| crystal | symmetry | functional | formation enthalpy [eV atom⁻¹] |
|---|---|---|---|
| HfTiMnIr | No. 216 | r2SCAN | -0.61 |
| K4Tm3ScSe8 | No. 166 | r2SCAN+rVV10 | -2.00 |
| SrAcCrO4 | No. 107 | r2SCAN+U | -3.16 |
| Mn2FeGaO6 | No. 1 | r2SCAN+U | -1.94 |
| HfZr2Ga9 | No. 123 | r2SCAN | -0.44 |
| CaY2HfP4 | No. 10 | r2SCAN | -1.60 |
| NiBrCl | No. 31 | r2SCAN+U+rVV10 | -0.85 |
| HfNb2Co9 | R-3m | r2SCAN | -0.07 |
| Ba8AuZn2 | No. 12 | r2SCAN | -0.20 |
| ZnInAlS4 | No. 82 | r2SCAN | -1.01 |
| Cs3Mn2InCl9 | No. 164 | r2SCAN+U+rVV10 | -1.86 |
| InSe3 | No. 1 | r2SCAN+rVV10 | -0.34 |
| Th3NH5 | No. 15 | r2SCAN | -0.85 |
| ZrTi2Al | P4/mmm | r2SCAN | -0.26 |
| Zr4Sb2AsP | No. 164 | r2SCAN | -1.21 |
| BaMgPd2Ga2 | P-3m1 | r2SCAN | -0.69 |